DFT results

Calculations on a surface Zn atom (bonded to 3 O, and to Cl of the adsorbate; 0.1 Å above the adsorbate-free surface's top heavy atom; one of 3 alike) beside the adsorbed product of the step TiCl3* → TiCl2* + Cl* (earlier: TiCl4 dissociates at its bond to Cl) on adsorbate-free wurtzite-type ZnO(10-10) (θ = 0.75 nm⁻²) with r2SCAN on r2SCAN+rVV10 geometries (remark: the product may have lower forms) yield a Bader charge of Zn (ground state) of 1.26 e, a Bader charge of Zn (with the core hole, counting its charge) of 1.82 e and a range of the initial-state Zn 2p3/2 shifts over the like atoms (highest less lowest) of 0.27 eV. Calculations on an extra Zn atom in amorphous Ta39Al14N47 (relaxed from the largest voids, mean over sites) with r2SCAN (remark: a learned potential made the glass) yield a Bader charge of Zn (at the easiest hop's saddle) of 0.33 e, a Bader volume of Zn (at the easiest hop's saddle) of 13.0 Å³, a magnetic moment of Zn (at the easiest hop's saddle) of 0 μB and a distance from Zn to its nearest atom (at the easiest hop's saddle) of 2.04 Å. With r2SCAN, we obtain for an added Zn atom in TiB2 [P6/mmm] (having taken the site of one B, which it pushed off) a Bader charge of Zn of -0.34 e, a magnetic moment of Zn of 0 μB, a relaxation volume of 19.1 Å³, a shortest Zn-B distance of 1.92 Å and a shortest Zn-Ti distance of 2.43 Å. With r2SCAN, we obtain for an Zn atom dissolved interstitially in amorphous Ru<sub>50</sub>Ti<sub>50</sub> (initially placed in the largest voids and relaxed, averaged over sites) (remark: a learned potential made the glass) a Bader charge of Zn (at the easiest hop's saddle) of -0.29 e, a Bader volume of Zn (at the easiest hop's saddle) of 14.5 Å³, a magnetic moment of Zn (at the easiest hop's saddle) of 0 μB and a distance from Zn to its nearest atom (at the easiest hop's saddle) of 2.45 Å.